Computed values

Task: estimate the LAK on r2SCAN geometries result for an O atom (bonded to 3 In; 3.26 Å from the defect) at interstitial H (charge +1; as a hydroxyl; nearest metals In at 2.5 Å, In at 2.7 Å, Zn at 2.7 Å, In at 2.9 Å and In at 3.1 Å) in amorphous In-Ga-Zn oxide (In:Ga:Zn = 10:1:1) (remark: such values missed their lab check; a learned potential made the glass).
Answer: ¹⁷O quadrupole coupling constant (C_Q) 4.79 MHz

Task: estimate the r2SCAN+rVV10 result for an Sc_Al + V_N complex at the (11-20)-plane 180° domain wall in wurtzite AlN (armchair IDB, q = +1, defect sites (0.333, 0.667, 0) and (-0.333, 0.333, 0) in the nonpolar reference cell, 1 complex per 107 Å² of boundary).
Answer: shortest bond distance around Sc at the energetically preferred domain-wall site 1.99 angstrom, Bader charge of Sc at its most stable site at the domain wall 1.80 e, min. Sc bond length (preferred domain) 2.01 angstrom and Bader charge on Sc in the energetically favored domain 1.79 e

Task: estimate the HSE06 result for N_Si in β-silicon nitride (charge 0, spin 1/2, about C1 symmetry, nucleus: N with 2 Si at 1.64 Å, 2.31 Å from the atom with the most spin).
Answer: ¹⁴N isotropic hyperfine coupling constant 46.0 MHz, dipolar hyperfine coupling T of ¹⁴N (A∥ = A_iso + 2T) 8.93 MHz, ¹⁴N nuclear quadrupole coupling constant -1.53 MHz, ηQ 0.34, Voronoi spin population of the atom 0.188 electrons and PAW-sphere s spin population of the atom 0.018 electrons

Task: estimate the r2SCAN+rVV10//rev-vdW-DF2 result for the reaction N(CH3)3* → CH3N(CH2)CH3* + H* on Al-terminated γ-TiAl(110) (remark: not checked against measurements; the slab's lower magnetic state isn't used).
Answer: reaction energy relative to isolated adsorbed species, without coadsorbate interactions 0.04 eV